K5RbBr6 (Cm); HSE06; heat of formation: -1.9 eV/atom
1T-VS2 (P-3m1), Pb_V, 1/9 substitution; BEEF-vdW; DOS near EF (about ±0.4 eV): 0.557 states/eV per atom; spin polarization near the Fermi level: 47.45 %; net spin magnetisation per cell: 7.598 μ_B; max. atomic spin moment ms: 1.332 μ_B
LaSbP2 (Cm), (010) face, film thickness 11.9 Å; HSE06 (remark: doubtful: the cells may differ in a second way, such as a distortion that only some of them made, so their differences needn't come from the stated change); calculated lowest direct band-gap energy E_dir: 0.485 eV
ordered Rb0.5Li0.5Cl (Cmcm), (100) face, film thickness 6.1 Å; r2SCAN; E_vac − E_CBM: 1.2 eV
UCu2As2 (P-3m1), V_Cu^{0}, 30-atom supercell; PBEsol; mean radial shift ⟨Δr⟩ of the defect's first neighbours (negative if inward): -0.057 Å; largest displacement magnitude among host-lattice atoms: 0.065 Å
SrAuCuSi2 (I-4m2), (100) face, film thickness 6.4 Å; r²SCAN+SOC; surface energy: 1.1 J/m²
Ni6InGaN (F-43m); HSE06; DOS near EF (about ±0.4 eV): 0.326 states/eV per atom
Hf2N2Se (Immm), P substituting for Se, 1 in 5; HSE06; calculated largest eigenvalue gap in the neighborhood of the Fermi level: 1.481 eV; calculated energy separation between the highest filled and lowest empty states: 1.204 eV; net spin magnetisation per cell: 1 μ_B; max. atomic spin moment ms: 0.555 μ_B
TiSn2TaSe8 (P2/m); r²SCAN+D3(BJ); DOS near EF (about ±0.4 eV): 0.282 states/eV per atom
MnAlF5 (Cmcm), Li_Mn, 1/6 substitution; r²SCAN+rVV10; net spin magnetisation per cell: 24 μ_B; max. atomic spin moment ms: 4.254 μ_B
VCo8 (I4/mmm), (110) face, film thickness 10.4 Å; MEAM (force field); surface energy: 2.2 J/m²
Th3Pt4 (R-3), neutral Pt vacancy (site 3 of 3), 28-atom cell; r²SCAN+D3(BJ); DOS near EF (about ±0.4 eV): 0.648 states/eV per atom
ordered GaP0.5Sb0.5 (P3m1), (11-20) face, film thickness 4.1 Å; PBEsol; IP: 5.4 eV
Ta4GaB (P4/mcc), (101) surface, 9.6 Å film; PBEsol; surface energy: 3.1 J/m²
BaS3 (P21212), La_Ba (10-fold site), 1/8 substitution; PBEsol (remark: doubtful: the moment doesn't fit the electron count, so bands are partly filled on this k-mesh); net spin magnetisation per cell: 0.849 μ_B; max. atomic spin moment ms: 0.055 μ_B
Ti6Ga2C (Fm-3m); PBEsol+SOC; calculated energy gap: 0.0 eV